First-principles data

Within r²SCAN, monoclinic Ta$_4$Sn in C2/m, no. 12 is found to have a permittivity at 633 nm (ε1) of 4.7 and a permittivity at 633 nm (ε2) of 27.
tetragonal Ti$_5$MnAl$_2$ in I4/mmm, no. 139 was studied in r²SCAN, where its permittivity at 633 nm (ε1) equals 5.2 and its permittivity at 633 nm (ε2) equals 27.